Computed values

| formula | space group | system | measured | method | remark | result |
|---|---|---|---|---|---|---|
| Ni₃CuAl₆ | P3m1, No. 156 | - | - | MACE-MPA-0 (machine-learned potential) | - | heat of formation -0.52 eV/atom |
| RuTi₂O₆ | P312, No. 149 | -0.75% (0001) biaxial strain | - | r²SCAN | - | a 4.891 Å; lattice parameter c 4.461 Å; ρ 5.261 g/cm³; mean nearest-neighbour (NN) spacing 1.965 Å; smallest first-neighbour distance of ruthenium 1.980 Å; maximum first-shell bond length around ruthenium 1.980 Å |
| Rb₂GeCl₄ | C2/m, No. 12 | - | - | WC | - | calculated band gap 2.58 eV |
| PdSiS | Pca2₁, No. 29 | - | - | PET-OMat-S (machine-learned potential) | without LO-TO splitting | highest phonon wavenumber at q = 0 (without LO–TO splitting) 429 cm-1 |
| Mg₃Sc₂O₆ | R3m, No. 160 | - | - | PBEsol | - | static dielectric constant ε0 14.3 |
| cubic double perovskite barium zinc tungstate | - | - | - | vdW-DF3-opt2 | - | calculated band gap 2.97 eV |
| ZrTiTa12W2 | Fm-3 | +1% uniaxial strain along [110] | - | CHGNet 0.3.0 (machine-learned potential) | - | cell volume per atom 18.5 A^3/atom |
| Ni₂Au₃CuSn₆ | P3̄1m, No. 162 | 33% unlike-species pairs, P3̄1m ordering | - | PBEsol | - | heat of formation -0.24 eV/atom |
| Fe₂Co₃Ni₄ | C2/m, No. 12 | - | - | SevenNet-0 (machine-learned potential) | - | bulk modulus 145 GPa |
| SnO₂ (tin dioxide) | Pbca, No. 61 | - | SnO2 (tetragonal, P42/mnm): formation enthalpy -580.7 kJ/mol, or -2.006 eV/atom (298 K) | rSCAN | - | heat of formation -1.91 eV/atom |
| SbAlO₃ | R3m, No. 160 | - | - | HSE06 | - | calculated band gap 4.29 eV |
| NaCu2VSe4 | P-42m | - | - | MACE-MPA-0 (machine-learned potential) | - | frequency of the lowest Γ-point optical mode (negative values denote imaginary frequencies) 55.49 cm-1 |